Calculated properties

[HSE12] MgPt5Al2(100) slab in I4/mmm, thickness t = 4.0 Å: calculated band-gap energy = 0.00 eV
[MS1] ZrSn3Se8 in P2/m: calculated band-gap energy = 0.35 eV
[DFT (PBEsol)] MgSiPAs in Cc: calculated band-gap energy = 1.07 eV
[HISS+SOC] Te2Se in P6_3mc: calculated band-gap energy = 0.47 eV